Calculated properties

GeSi2N4 [P2_1/m], -3.6% isotropic strain within the (001) plane / PET-MAD-S 1.6 (machine-learned potential) / volume 10.5 Å³ per atom